Pd6Sb2P (P-62m), (10-10) surface, 18.0 Å film; r2SCAN; nearest-neighbor distance averaged over all atoms: 2.541 Å; distance between the top and bottom atomic planes of the slab: 16.25 Å; closest atom–atom distance: 2.350 Å
Pd2Au5Ag2 (C2/m), (100) surface, 8.5 Å film; r2SCAN; nearest-neighbor distance averaged over all atoms: 2.793 Å; distance between the top and bottom atomic planes of the slab: 7.078 Å; closest atom–atom distance: 2.745 Å